{"formula": "HF-modified H-Si(111) (originally one H on each top Si, 5.2 HF/nm² added)", "case": "recoil ejection of H from the surface, outward normal impulse on the hydrogen atom, bound to 1 surface silicon atom and recessed 1.44 Å from the highest atom, 1.15 nm² simulation cell at 0 K", "xc": "r²SCAN molecular dynamics", "remark": "not checked against measurements", "outward E_kin of H after escape (estimate for 4.168 eV recoil) [eV]": 0.03, "outward E_kin of H after escape (estimate for 4.397 eV recoil) [eV]": 0.19, "outward E_kin of H after escape (estimate for 5.497 eV recoil) [eV]": 1.41}